formula, case, method, remark, energy of the crystal that it was cut from relative to the bulk monoclinic (P21/c) phase [meV per cation]
substrate-free film comprising 3 (111) cation planes of the cubic HfO₂ crystal (P4̄3m), "adsorbates: none, symmetry: constrained", one-shot HSE06 on r2SCAN+rVV10 orbitals and geometries, not checked against measurements, 184.8
vacuum-separated ZrO₂ (110) slab containing 8 cation planes and constructed from the non-centrosymmetric orthorhombic structure (space group Pca2_1), "polar axis along c, 3 O per surface replaced by 2 F each, per 37 Å² cell", one-shot HSE06 on r2SCAN+rVV10 orbitals and geometries, not checked against measurements, 62.4
vacuum-separated Hf₀.₅Zr₀.₅O₂ (101) slab containing 3 cation planes and constructed from the tetragonal structure (space group P42/nmc), "Miller indices referred to a 3.6 × 3.6 × 5.2 Å cell, alternating Hf and Zr planes, 4 O each replaced by 2 F per surface per 45 Å² cell", r2SCAN+rVV10, not checked against measurements, 94.9